{"formula": "HfSiC₂", "sg": "P3m1", "xc": "mBJ", "computed Eg [eV]": 2.0}
{"formula": "Cs₄Sn₃PbSb₄", "sg": "P3m1", "case": "(10-10)-plane biaxial strain: -0.8%", "xc": "r2SCANh", "computed Eg [eV]": 0.5}
{"formula": "WNi₄", "sg": "I4/m", "xc": "rVV10", "computed Eg [eV]": 0.0}
{"formula": "Ru₅NiAl₆", "sg": "P4/mmm", "xc": "HSE06 hybrid DFT", "computed Eg [eV]": 0.0}
{"formula": "ZrSnPt3Se10", "sg": "P3m1", "case": "at 3 GPa", "xc": "rVV10", "computed Eg [eV]": 0.0}
{"formula": "ordered InAs₀.₂Sb₀.₈", "sg": "R3m", "case": "constrained to the Ga₅AsSb₄ lattice", "xc": "HSE06 hybrid DFT", "computed Eg [eV]": 0.4}
{"formula": "BaMgPd₂Al₂", "sg": "P-3m1", "xc": "HSE06 hybrid DFT", "computed Eg [eV]": 0.0}
{"formula": "CrSeTe", "sg": "P3m1", "xc": "HSE06 hybrid DFT", "computed Eg [eV]": 0.0}
{"formula": "RbLiZrF₆", "sg": "P312", "case": "constrained to the CsLiZrF₆ lattice", "xc": "r2SCAN+rVV10", "computed Eg [eV]": 7.9}
{"formula": "Rb₂NaZnF₆", "sg": "Fm-3m", "xc": "r2SCAN meta-GGA", "computed Eg [eV]": 0.0}
{"formula": "In₄GaP₂Sb₃", "sg": "R3m", "case": "(0001)-plane biaxial strain: +0.8%", "xc": "PBE0-1/3", "computed Eg [eV]": 1.0}
{"formula": "Ir2CoAl3", "sg": "P-3m1", "xc": "HSEsol", "computed Eg [eV]": 0.0}